DFT results

1. Mo2SnS2Se4 (space group P3m1): r2SCAN+rVV10 density 5.809 g/cm³, mean distance to the nearest neighbour 2.549 Å, lattice constant a 3.401 Å, lattice constant c 19.71 Å, mean distance from the Sn site to its 6 nearest neighbours 2.549 Å
2. Hf₂PtNiGe₂ (space group P-4m2): DFT-r2SCAN density 11.71 g/cm³, mean distance to the nearest neighbour 2.560 Å, lattice constant a 4.213 Å, lattice constant c 6.042 Å, mean distance from the Hf site to its 10 nearest neighbours 2.833 Å
3. Y3ScAg6 (space group Amm2): DFT-r2SCAN density 7.386 g/cm³, mean distance to the nearest neighbour 2.983 Å, lattice constant a 5.123 Å, lattice constant b 5.128 Å, lattice constant c 16.41 Å, mean distance from Sc to its 14 nearest neighbours 3.230 Å
4. HgGaAlTe₃Se (space group P1): DFT-r2SCAN density 5.777 g/cm³, mean distance to the nearest neighbour 2.561 Å, lattice constant a 6.121 Å, lattice constant b 6.162 Å, lattice constant c 7.184 Å, mean distance from Te to its 3 nearest neighbours 2.702 Å
5. InYCu₄ (space group F-43m): DFT-r2SCAN density 8.222 g/cm³, mean distance to the nearest neighbour 2.678 Å, lattice constant a 7.179 Å, mean distance from the In site to its 16 nearest neighbours 3.008 Å
6. VO2At (space group Cmcm): rVV10 density 5.967 g/cm³, mean distance to the nearest neighbour 2.167 Å, lattice constant a 3.224 Å, lattice constant b 26.13 Å, lattice constant c 3.870 Å, mean distance from the V site to its 5 nearest neighbours 1.880 Å
7. B2 titanium aluminide (space group Pm-3m): DFT-r2SCAN density 3.895 g/cm³, mean distance to the nearest neighbour 2.747 Å, lattice constant a 3.172 Å, shortest distance from Al to another atom 2.747 Å [measured: TiAl (γ, P4/mmm): density 3.7 g/cm³]
8. NbIrAgPt (space group Pmmm): DFT-PBEsol density 15.74 g/cm³, mean distance to the nearest neighbour 2.738 Å, lattice constant a 3.802 Å, lattice constant b 3.940 Å, lattice constant c 4.141 Å, mean distance from the Ag site to its 12 nearest neighbours 2.802 Å
9. lanthanum scandate (LaScO₃) (space group R-3): DFT-r2SCAN density 5.360 g/cm³, mean distance to the nearest neighbour 2.149 Å, lattice constant a 5.690 Å, lattice constant c 15.37 Å, mean distance from the Sc site to its 6 nearest neighbours 2.142 Å [measured: LaScO3 (perovskite, Pnma): density 5.786 g/cm³ (from unit-cell volume)]
10. Pb₄Bi₂O (space group I4/mmm): DFT-r2SCAN density 10.17 g/cm³, mean distance to the nearest neighbour 2.776 Å, lattice constant a 4.963 Å, lattice constant c 16.74 Å, mean distance from the Pb site to its first shell of neighbours 2.557 Å
11. NaRhBr6 (space group R-3): DFT-r2SCAN density 4.553 g/cm³, mean distance to the nearest neighbour 2.531 Å, lattice constant a 6.709 Å, mean distance from the Br site to its first shell of neighbours 2.469 Å
12. Mg₂ScZn₆ (space group P6/mmm): DFT-r2SCAN density 5.373 g/cm³, mean distance to the nearest neighbour 2.652 Å, lattice constant a 7.547 Å, lattice constant c 3.044 Å, mean distance from the Sc site to its 14 nearest neighbours 2.958 Å
13. CsZn₄P₂As (space group P4/mmm): DFT-r2SCAN density 4.986 g/cm³, mean distance to the nearest neighbour 2.599 Å, lattice constant a 4.094 Å, lattice constant c 10.56 Å, mean distance from the Zn site to its 8 nearest neighbours 2.706 Å
14. ZnBAlS₄ (space group I-4): DFT-r2SCAN density 2.931 g/cm³, mean distance to the nearest neighbour 2.039 Å, lattice constant a 5.350 Å, lattice constant c 9.161 Å, mean distance from the B site to its 4 nearest neighbours 1.935 Å
15. HfNb₃C₂N₂ (space group Pmmm): DFT-r2SCAN density 9.388 g/cm³, mean distance to the nearest neighbour 2.220 Å, lattice constant a 3.175 Å, lattice constant b 4.473 Å, lattice constant c 6.342 Å, mean distance from the Nb site to its 6 nearest neighbours 2.240 Å
16. MgCd2C3N6 (space group C2/m): DFT-r2SCAN density 4.110 g/cm³, mean distance to the nearest neighbour 1.501 Å, lattice constant a 5.983 Å, lattice constant b 10.36 Å, lattice constant c 5.202 Å, β of the conventional cell 112.3 °
17. Pb₂Sn₂TeS₂Se (space group Cm): DFT-r2SCAN density 6.698 g/cm³, mean distance to the nearest neighbour 2.890 Å, lattice constant a 14.49 Å, lattice constant b 4.300 Å, lattice constant c 7.438 Å, β of the conventional cell 99.29 °
18. K₂NaP (space group F-43m): DFT-HSE06 density 2.021 g/cm³, mean distance to the nearest neighbour 3.279 Å, lattice constant a 7.573 Å, mean distance from the P site to its 8 nearest neighbours 3.279 Å
19. Zn5SeTe4 (space group Imm2): DFT-r2SCAN density 5.567 g/cm³, mean distance to the nearest neighbour 2.573 Å, lattice constant a 4.266 Å, lattice constant b 21.32 Å, lattice constant c 6.011 Å, mean distance from the Zn site to its 4 nearest neighbours 2.610 Å
20. ScSb2Se3SBr (space group Cm): DFT-r2SCAN density 4.920 g/cm³, mean distance to the nearest neighbour 2.712 Å, lattice constant a 13.06 Å, lattice constant b 3.854 Å, lattice constant c 9.804 Å, β of the conventional cell 119.3 °
21. LuScN₂ (space group C2/m): DFT-r2SCAN density 8.332 g/cm³, mean distance to the nearest neighbour 2.286 Å, lattice constant a 16.98 Å, lattice constant b 3.270 Å, lattice constant c 5.664 Å, β of the conventional cell 109.5 °
22. InAl₃NAs₃ (space group P3m1): DFT-r2SCAN density 4.321 g/cm³, mean distance to the nearest neighbour 2.333 Å, lattice constant a 3.865 Å, lattice constant c 12.90 Å, mean distance from the N site to its 4 nearest neighbours 2.248 Å
23. AlInSbBi (space group Pmm2): DFT-r2SCAN density 5.820 g/cm³, mean distance to the nearest neighbour 2.755 Å, mean distance from In to its 4 nearest neighbours 2.862 Å, mean distance from Al to its 4 nearest neighbours 2.736 Å
24. In3Al2NAs4 (space group Imm2): DFT-r2SCAN density 5.180 g/cm³, mean distance to the nearest neighbour 2.311 Å, lattice constant a 4.051 Å, lattice constant b 20.18 Å, lattice constant c 5.586 Å, mean distance from the As site to its 4 nearest neighbours 2.562 Å
25. Cu₃In₂GaTe₆ (space group Cm): DFT-PBEsol density 6.082 g/cm³, mean distance to the nearest neighbour 2.595 Å, lattice constant a 7.463 Å, lattice constant b 12.98 Å, lattice constant c 7.503 Å, β of the conventional cell 109.4 °
26. TiRhAl₂ (space group P-6m2): DFT-r2SCAN density 5.582 g/cm³, mean distance to the nearest neighbour 2.610 Å, lattice constant a 2.899 Å, lattice constant c 8.372 Å, mean distance from the Rh site to its 12 nearest neighbours 2.719 Å
27. TaMoCo₆ (space group P-6m2): DFT-r2SCAN density 11.48 g/cm³, mean distance to the nearest neighbour 2.458 Å, lattice constant a 5.084 Å, lattice constant c 4.074 Å, mean distance from the Co site to its 12 nearest neighbours 2.521 Å
28. BaPt₄Au (space group P-6m2): DFT-r2SCAN density 15.56 g/cm³, mean distance to the nearest neighbour 2.799 Å, lattice constant a 5.613 Å, lattice constant c 4.359 Å, mean distance from Pt to its 6 nearest neighbours 2.731 Å, mean distance from Au to its 6 nearest neighbours 2.724 Å
29. As₄Se₃O₄ (space group Amm2): DFT-r2SCAN density 5.413 g/cm³, mean distance to the nearest neighbour 2.178 Å, lattice constant a 7.889 Å, lattice constant b 3.465 Å, lattice constant c 13.48 Å, mean distance from the As site to its 4 nearest neighbours 2.189 Å
30. SrCdWMoO8 (space group I-4): DFT-HSE06 density 6.160 g/cm³, mean distance to the nearest neighbour 1.891 Å, lattice constant a 5.331 Å, lattice constant c 11.53 Å, mean distance from the Cd site to its 8 nearest neighbours 2.484 Å
31. Al3AsSb2 (space group P-3m1): DFT-r2SCAN density 5.101 g/cm³, mean distance to the nearest neighbour 2.741 Å, lattice constant a 3.867 Å, lattice constant c 10.04 Å, mean distance from the Al site to its 6 nearest neighbours 2.794 Å
32. WRh (space group P4/mmm): DFT-r2SCAN density 16.27 g/cm³, mean distance to the nearest neighbour 2.736 Å, lattice constant a 2.736 Å, lattice constant c 3.910 Å, mean distance from the Rh site to its 12 nearest neighbours 2.745 Å